Crystal  Symmetry  Theory  Correction by AFQMC to the cohesive energy [eV per atom]
BBeLiO3  P21  AFQMC on cohesion (against r2SCAN)  -0.04
AgF4Na  C2/m  AFQMC on cohesion (against r2SCAN)  -0.18
InO4Sb  Cmmm  AFQMC on cohesion (against r2SCAN)  0.00
wurtzite BeO  P63mc  AFQMC on cohesion (against r2SCAN)  -0.11
γ-ClCu  -  AFQMC on cohesion (against r2SCAN)  0.03
BN3OSi2  P-62c  AFQMC on cohesion (against r2SCAN)  0.00
KRbS  Pnma  AFQMC on cohesion (against r2SCAN+rVV10)  -0.09
AlF6Na3  Immm  AFQMC on cohesion (against r2SCAN)  0.03
Li4Ca3Si2N6  C2/m  AFQMC on cohesion (against r2SCAN)  -0.02
Li2C2O4  P21/c  AFQMC on cohesion (against r2SCAN)  -0.04
gamma-CuI  F-43m  AFQMC on cohesion (against r2SCAN+rVV10)  -0.11
CsAgH2  P4/mmm  AFQMC on cohesion (against r2SCAN)  0.02
CsO2Tl  R-3m  AFQMC on cohesion (against r2SCAN+rVV10)  -0.11
InBr  Cmcm  AFQMC on cohesion (against r2SCAN)  0.20
perovskite CaCsH3  Pm-3m  AFQMC on cohesion (against r2SCAN)  -0.01
CsPRb2  Fm-3m  AFQMC on cohesion (against r2SCAN+rVV10)  -0.09
anti-Ruddlesden–Popper As2Ca4O  I4/mmm  AFQMC on cohesion (against r2SCAN+rVV10)  -0.39
cubic antiperovskite IK3O  -  AFQMC on cohesion (against r2SCAN+rVV10)  -0.06
GeO6SrTe  P312  AFQMC on cohesion (against r2SCAN)  -0.03
Sb2O5  C2/c  AFQMC on cohesion (against r2SCAN)  -0.04
B1 PbTe  -  AFQMC on cohesion (against r2SCAN+rVV10)  -0.03
RbTlO2  R-3m  AFQMC on cohesion (against r2SCAN)  0.08
As2Be2Ca  P-3m1  AFQMC on cohesion (against r2SCAN)  -0.14
spinel N4Sn3  Fd-3m  AFQMC on cohesion (against r2SCAN)  0.13
CsB3H8  Cmcm  AFQMC on cohesion (against r2SCAN)  -0.05
AgCl2Cu  P3m1  AFQMC on cohesion (against r2SCAN+rVV10)  -0.16
B4N2O3  Imm2  AFQMC on cohesion (against r2SCAN)  -0.04
BeCN2  P21/c  AFQMC on cohesion (against r2SCAN)  -0.08
AlH6Li3  R-3  AFQMC on cohesion (against r2SCAN)  0.05
Be2SiON2  I-4m2  AFQMC on cohesion (against r2SCAN)  -0.06
CsRbO  F-43m  AFQMC on cohesion (against r2SCAN)  0.04
Ca2FN  R-3m  AFQMC on cohesion (against r2SCAN)  -0.22